First-principles data

[HSE] Al3 Hf1 Ni1 Pt2 Zr2 in Imm2, #44 (remark: doubtful: it includes the strain energy of another functional's geometry): energy relative to the Amm2 order = -10.29 meV/atom
[r²SCAN] Ge1 Ni3 Pd1 Ru2 Si2 in Amm2, #38, Amm2 ordering, 33% unlike pairs: volume = 12.4 Å³/atom